Simulation summary

- Ga7N3As4 (R3): DFT-r2SCAN formation enthalpy -0.33 eV atom⁻¹
- HfSnPtS6 (P312): vdW-DF-cx (remark: doubtful: it includes the strain energy of another functional's geometry) formation enthalpy -0.84 eV atom⁻¹
- Li9BiSb2 (Immm): DFT-PBEsol formation enthalpy -0.62 eV atom⁻¹
- ZrWSe2Te2 (P3m1): rVV10 formation enthalpy -0.48 eV atom⁻¹